Fe4NiRh5 (P4/mmm, tetragonal); DFT-r2SCAN; ρλ along the worst axis: 23.6 ×10⁻¹⁶ Ω m²; spin polarization of the current: 70 %
Ca2Cu4InSn3 (P-4m2, tetragonal); DFT-r2SCAN; ρλ along the worst axis: 15.8 ×10⁻¹⁶ Ω m²
Sc3BBi (Cmmm); DFT-r2SCAN; ρλ along the worst axis: 39.8 ×10⁻¹⁶ Ω m²; spin polarization of the current: 26 %
MnTa2NbS8 (Pmm2, orthorhombic); r²SCAN+rVV10; ρλ along the worst axis: 471 ×10⁻¹⁶ Ω m²
Sc3Pd4Sn4 (Immm); DFT-r2SCAN; ρλ along the worst axis: 29.3 ×10⁻¹⁶ Ω m²
Co2NiGa3 (P-3m1, trigonal); DFT-r2SCAN; ρλ along the worst axis: 19.1 ×10⁻¹⁶ Ω m²
Sc2Pd2Au (C2/c, monoclinic); DFT-r2SCAN; ρλ along the worst axis: 30.3 ×10⁻¹⁶ Ω m²
Pd8AlSe2 (C2/m, monoclinic); DFT-r2SCAN; ρλ along the worst axis: 27.3 ×10⁻¹⁶ Ω m²
Ti5GaSb2 (I4/mcm, tetragonal); DFT-r2SCAN; ρλ along the worst axis: 37.8 ×10⁻¹⁶ Ω m²
CaIrGe (P4/nmm, tetragonal); DFT-r2SCAN; ρλ along the worst axis: 21.1 ×10⁻¹⁶ Ω m²
Cu2At3 (Imm2, orthorhombic); r²SCAN+rVV10; ρλ along the worst axis: 26.9 ×10⁻¹⁶ Ω m²
Mg2TaIr3 (Cmmm, orthorhombic); DFT-r2SCAN; ρλ along the worst axis: 78.0 ×10⁻¹⁶ Ω m²
Ir2Zn3Sn2 (P6_3/mmc, hexagonal); DFT-r2SCAN; ρλ along the worst axis: 21.5 ×10⁻¹⁶ Ω m²
MgPd14Sn (P4/mmm, tetragonal); DFT-r2SCAN; ρλ along the worst axis: 11.9 ×10⁻¹⁶ Ω m²
PdIn4 (I4/mmm, tetragonal); DFT-r2SCAN; ρλ along the worst axis: 10.5 ×10⁻¹⁶ Ω m²
La2Rh4BiSb3 (P-4m2); DFT-r2SCAN; ρλ along the worst axis: 34.0 ×10⁻¹⁶ Ω m²; spin polarization of the current: 19 %